We ran DFT (r2SCAN) on F3 Ge1 (P-1) and found that its total magnetic moment per atom is 0.00 μB/atom.
When Au2 Li1 P2 Y1 (P-3m1) is calculated with DFT (r2SCAN), the total magnetic moment per atom is 0.00 μB/atom.
When BaRuP (P4/nmm) is calculated with r2SCAN+rVV10, the total magnetic moment per atom is 0.04 μB/atom.
We ran r2SCAN+rVV10 on BaMgSnSe4 (I-4) and found that its total magnetic moment per atom is 0.00 μB/atom.
When As2 Ba1 Ga2 O7 (R-3) is calculated with r2SCAN+rVV10, the total magnetic moment per atom is 0.00 μB/atom.
When Ba4OI6 (P63mc) is calculated with r2SCAN+rVV10, the total magnetic moment per atom is 0.00 μB/atom.
We ran DFT (r2SCAN) on As2 B1 K3 (C2/c) and found that its total magnetic moment per atom is 0.00 μB/atom.
We ran DFT (PBE) on Al4 Si1 Te4 (I-4) and found that its total magnetic moment per atom is 0.00 μB/atom.
When As2 Sr1 Zn1 (P21/m) is calculated with r2SCAN+rVV10, the total magnetic moment per atom is 0.00 μB/atom.
When Li3Ir2Sn3 (R3m) is calculated with DFT (r2SCAN), the total magnetic moment per atom is 0.00 μB/atom.
We ran vdW-DF-cx on Ag1 Au1 Br2 (C2/m) and found that its total magnetic moment per atom is 0.00 μB/atom.
We ran r2SCAN+rVV10 on Bi2SeBr (R-3m) and found that its total magnetic moment per atom is 0.00 μB/atom.
When lead hexaselenohypodiphosphate (R-3) is calculated with r2SCAN+rVV10, the total magnetic moment per atom is 0.00 μB/atom.
When Cd1 Hg4 Mg6 (Ibam) is calculated with DFT (r2SCAN), the total magnetic moment per atom is 0.00 μB/atom.
When Cl3 H2 K1 (P21) is calculated with r2SCAN+rVV10, the total magnetic moment per atom is 0.00 μB/atom.
We ran DFT (r2SCAN) on Hg2 Pt3 Zn1 (P4/mmm) and found that its total magnetic moment per atom is 0.00 μB/atom.
We ran PBE0 on Ba3 Nb6 O26 Si4 (P31m) and found that its total magnetic moment per atom is 0.00 μB/atom.
When Ga1 Li1 Sn2 (Imma) is calculated with r2SCAN+rVV10, the total magnetic moment per atom is 0.00 μB/atom.
When B1 O22 P7 Y2 (R3c) is calculated with DFT (r2SCAN), the total magnetic moment per atom is 0.00 μB/atom.
When Ir1 Li1 Sn4 (I4/mcm) is calculated with DFT (r2SCAN), the total magnetic moment per atom is 0.00 μB/atom.
When Ag3 Ir1 S6 Ta2 (R-3m) is calculated with r2SCAN+rVV10, the total magnetic moment per atom is 0.00 μB/atom.
We ran DFT (PBEsol) on F3 H2 N1 Zn2 (Cm) and found that its total magnetic moment per atom is 0.00 μB/atom.
When Zr3Mo2Al3B (P63/mcm) is calculated with DFT (r2SCAN), the total magnetic moment per atom is 0.00 μB/atom.
We ran DFT (r2SCAN) on Li2 Mg1 Pb3 (P4/mmm) and found that its total magnetic moment per atom is 0.00 μB/atom.